DFT results

Q: What does r²SCAN+rVV10 give for rock salt calcium monotelluride(210) surface (outermost layer half a layer of CaTe, subsurface CaTe)?
A: The azimuthally averaged tensile surface stress is 0.5 N/m.

Q: What does DFT-r2SCAN give for the (010) surface of V3Sn [Cmcm] (ending in VSn over 2 V)?
A: The azimuthally averaged tensile surface stress is 2.0 N/m.

Task: estimate the DFT-r2SCAN result for the (100) surface of CuS2 [Pnnm] (ending in S over Cu).
Answer: azimuthally averaged tensile surface stress 1.2 N/m

Task: estimate the DFT-r2SCAN result for Ru3Si(102) surface [P4/mmm] (outermost layer Ru, subsurface RuSi).
Answer: azimuthally averaged tensile surface stress 3.7 N/m

Task: estimate the DFT-r2SCAN result for LaTaGe3(10-10) surface [P63/mmc] (outermost layer Ge, subsurface La).
Answer: azimuthally averaged tensile surface stress 1.8 N/m

Q: What does DFT-r2SCAN give for CaPd5(10-11) surface [P6/mmm] (outermost layer half a layer of Pd, subsurface Pd and CaPd2)?
A: The azimuthally averaged tensile surface stress is 1.2 N/m.

Q: What does DFT-r2SCAN give for hcp elemental cadmium(0001) surface (outermost layer Cd, subsurface Cd)?
A: The azimuthally averaged tensile surface stress is 0.6 N/m.

Q: What does DFT-r2SCAN give for Y2Cr2Si2C(20-1) surface [C2/m] (outermost layer half a layer of C, subsurface Y)?
A: The azimuthally averaged tensile surface stress is 0.1 N/m.

Task: estimate the DFT-r2SCAN result for Fe2CuGe2(100) surface [Pmma] (outermost layer half a layer of FeCu, subsurface FeGe2).
Answer: azimuthally averaged tensile surface stress 0.4 N/m

Task: estimate the r²SCAN+U result for Dy2Mo2O7(100) surface [I41/a] (outermost layer half a layer of O, subsurface half a layer of DyMo, half a layer of O and DyMoO3) (remark: 4f levels left out).
Answer: azimuthally averaged tensile surface stress 1.5 N/m

Task: estimate the r²SCAN+rVV10 result for Ba3GaO(100) surface [Pnma] (outermost layer Ba, subsurface BaGaO).
Answer: azimuthally averaged tensile surface stress 0.5 N/m

Task: estimate the DFT-r2SCAN result for CePdGa6(001) surface [P4/mmm] (outermost layer half a layer of Ce, subsurface Ga).
Answer: azimuthally averaged tensile surface stress 2.2 N/m

Q: What does DFT-r2SCAN give for the (010) surface of CuAu2F8 [P21/c] (ending in F over Au)?
A: The azimuthally averaged tensile surface stress is -0.2 N/m.

Task: estimate the DFT-r2SCAN result for the (114) surface of Ca2YGa8 [Immm] (ending in Ga over Ga, Ga and Ca).
Answer: azimuthally averaged tensile surface stress 1.3 N/m

Q: What does DFT-r2SCAN give for Cr2As(110) surface [P4/nmm] (outermost layer half a layer of Cr, subsurface CrAs)?
A: The azimuthally averaged tensile surface stress is 0.7 N/m.

Task: estimate the r²SCAN+rVV10 result for Ba2La2Se5(201) surface [Cmce] (outermost layer La, subsurface BaSe2).
Answer: azimuthally averaged tensile surface stress 0.2 N/m

Q: What does r²SCAN+rVV10 give for CsP7(100) surface [Pbcm] (outermost layer P, subsurface 2 P)?
A: The azimuthally averaged tensile surface stress is 0.0 N/m.

Q: What does DFT-r2SCAN give for the (110) surface of TmZn [Pm-3m] (ending in TmZn over TmZn)?
A: The azimuthally averaged tensile surface stress is 1.2 N/m.

Task: estimate the r²SCAN+rVV10 result for Sc4SbTe4(001) surface [C2/m] (outermost layer Te, subsurface Sc, Te and Sc).
Answer: azimuthally averaged tensile surface stress 0.3 N/m

Q: What does DFT-r2SCAN give for V3GeC(010) surface [Cmcm] (outermost layer Ge, subsurface 2 V)?
A: The azimuthally averaged tensile surface stress is 1.1 N/m.

Task: estimate the DFT-r2SCAN result for LaFe2P2(101) surface [I4/mmm] (outermost layer P, subsurface Fe).
Answer: azimuthally averaged tensile surface stress -0.1 N/m

Task: estimate the r²SCAN+rVV10 result for the (001) surface of AgCu2SbTe4 [I-42m] (ending in half a plane of Cu over 2 Te).
Answer: azimuthally averaged tensile surface stress 0.1 N/m

Task: estimate the r²SCAN+rVV10 result for Y3SbTe2(011) surface [Immm] (outermost layer half a layer of Y, subsurface Te, Y and Sb).
Answer: azimuthally averaged tensile surface stress 0.3 N/m

Task: estimate the r²SCAN+rVV10 result for the (001) face of příbramite (copper antimony diselenide) [Pnma] (outermost layer CuSe, subsurface Se).
Answer: azimuthally averaged tensile surface stress -0.9 N/m

Task: estimate the r²SCAN+rVV10 result for CsEuS2(10-11) surface [R-3m] (outermost layer half a layer of Cs, subsurface S).
Answer: azimuthally averaged tensile surface stress 0.4 N/m

Q: What does DFT-r2SCAN give for NdNiGa2(131) surface [Cmmm] (outermost layer Ni, subsurface Ga)?
A: The azimuthally averaged tensile surface stress is 0.5 N/m.

Task: estimate the DFT-r2SCAN result for the (100) surface of Li2GeO3 [Cmc21] (ending in Li over O).
Answer: azimuthally averaged tensile surface stress 0.2 N/m

Task: estimate the DFT-r2SCAN result for YAg2(101) surface [I4/mmm] (outermost layer Ag, subsurface Y).
Answer: azimuthally averaged tensile surface stress 0.0 N/m

Task: estimate the DFT-r2SCAN result for CeZn3(001) surface [Pnma] (outermost layer Ce, subsurface Zn).
Answer: azimuthally averaged tensile surface stress 0.5 N/m

Task: estimate the DFT-r2SCAN result for SmPd2Ge2(101) surface [I4/mmm] (outermost layer half a layer of Sm, subsurface Pd).
Answer: azimuthally averaged tensile surface stress 0.9 N/m

Q: What does DFT-r2SCAN give for MnP-type palladium monosilicide(100) surface (outermost layer Si, subsurface 2 Pd)?
A: The azimuthally averaged tensile surface stress is 2.2 N/m.

Q: What does DFT-r2SCAN give for the (11-20) surface of Zn5TeSe4 [R3m] (ending in Zn5TeSe4 over Zn5TeSe4)?
A: The azimuthally averaged tensile surface stress is 0.3 N/m.